Computed values

At the r²SCAN+SOC level, HfZr2B6 [P-31m] shows a near-Fermi-level density of states (DOS, window half-width ≈ 0.4 eV) of 0.094 states/eV per atom.
At the MACE-MPA-0 (machine-learned potential) level, the (10-10) surface of Mg3Y3IrPt2 [P-62m] (18.9 Å film) shows a surface energy of 1.05 J/m².